| Crystal | System | Method | Remark | Result |
|---|---|---|---|---|
| interstitial C at the coincidence interface of NiAl(110) with Si-terminated 3C-SiC(111) | one solute atom per 1.16 nm², matched at 10:14 surface cells, rotated by 10.9°, SiC strained by 1.4% and -0.6% | RPBE | not checked against measurements; an idealized interface, with no sites tried inside the SiC | interstitial segregation energy from bulk NiAl at the lowest-energy segregation site (negative if exothermic) -1.96 eV |
| interstitial B at the Σ5 (310)[001] symmetric tilt grain boundary in NiAl with the CsCl structure | most stable interstitial site, solute coverage of 1 atom per 0.78 nm² | r²SCAN | not checked against measurements | segregation energy referenced to an interstitial site in bulk NiAl (negative values favor segregation) -3.61 eV |
| interstitial C at the coincidence interface of NiAl(110) with two sheets of graphene | a single solute atom per 1.04 nm², 9:20 in-plane cell ratio, misoriented by 30°, graphene strained 0.8%/-1.2% | rev-vdW-DF2 | not checked against measurements; an idealized interface, with no sites tried inside the graphene | interstitial segregation energy from bulk NiAl at the lowest-energy segregation site (negative if exothermic) -1.83 eV |